NiAl₃ [Pnma], vacant aluminum site by PBEsol (remark: the same calculation in r2SCAN missed its lab check on diffusion in compounds) -> migration energy along c, referenced to the lowest-energy metastable state on the migration path 0.33 eV